Computed values

We ran r²SCAN on In2AlGaO6 (Cm, no. 8) (remark: doubtful: it includes the strain energy of another functional's geometry) and found that its energy of mixing from InAlO3 and InGaO3 in the Cmc21 structure is 2.487 meV/atom.